Simulation summary

crystal; case; method; remark; result
Cd-doped wurtzite ZnO with Cd on 4.17% of cation sites; 0 GPa, one Zn46Cd2O48 quasirandom supercell, lowest of the unconstrained ferroelectric switching paths found, 48 formula units; DFT (LDA); not checked against measurements; switching barrier 64.3 meV per formula unit
polar orthorhombic (Pca21) ZrO2 with Y on 12.5% of the cation sites and compensating vacancies on 3.12% of the O sites, with the dopants filling adjacent cation planes in turn, normal to the polar phase's b axis; stress-free, Zr28Y4O62 cell, lowest unconstrained path found for polarization reversal in 32 formula units; DFT-r2SCAN; "not checked against measurements; the polar phase is strongly distorted"; switching barrier 6.8 meV per formula unit
wurtzite AlN with 16.7% Mg and 8.33% Ta on the cation sublattice; Al36Mg8Ta4N48 SQS (one configuration), (0001) film strained biaxially by -2%, homogeneous +P to -P or reverse switching through the layered hexagonal structure; HSE06 on r2SCAN+rVV10 geometries; not checked against measurements; switching barrier 474.6 meV per formula unit
wurtzite GaN with 2.08% Li and 4.17% Zr on the cation sublattice; 0 GPa, one Ga45Zr2LiN48 quasirandom supercell, lowest of the unconstrained ferroelectric switching paths found, 48 formula units; DFT-PBEsol; not checked against measurements; switching barrier 103.3 meV per formula unit
wurtzite GaN with 33.3% Zn and 16.7% Ta on the cation sublattice; 0 GPa, one Ga24Zn16Ta8N48 quasirandom supercell, lowest of the unconstrained ferroelectric switching paths found, 48 formula units; DFT-PBEsol; not checked against measurements; switching barrier 52.3 meV per formula unit
wurtzite Al0.67Sc0.33N doped with Si (12.5% of cation sites), charge-compensated by cation vacancies (4.17% of cation sites); 0 GPa, one Al24Sc16Si6N48 quasirandom supercell, lowest of the unconstrained ferroelectric switching paths found, 48 formula units; DFT-r2SCAN; not checked against measurements; switching barrier 42.3 meV per formula unit
wurtzite AlN doped with Hf (6.25% of cation sites), charge-compensated by cation vacancies (2.08% of cation sites); 0 GPa, one Al44Hf3N48 quasirandom supercell, lowest of the unconstrained ferroelectric switching paths found, 48 formula units; HSE06 on r2SCAN+rVV10 geometries; not checked against measurements; switching barrier 77.0 meV per formula unit
polar orthorhombic (Pca21) HfO2; -3% biaxially strained (011) film, homogeneous polarization reversal by polar/spacer layer interchange; DFT (LDA); not checked against measurements; "switching barrier 57.2 meV per formula unit; spontaneous polarization (half the charge switched along c) 62.0 μC/cm²"